Simulation summary

## α-cristobalite SiO2(101) with 4.9 single silanols per nm², band of the bend of OH bonded to Si (mixed with the Si-O stretch of OH bonded to Si; motion of the slab's own bonds; 2 modes per cell) at the reacting site before the step Mo(CO)6 → Mo(CO)5* + CO, 1.6 nm² cell
PBEsol results
remark: not checked against measurements
IIR per cell (E ⊥ surface): 25 km/mol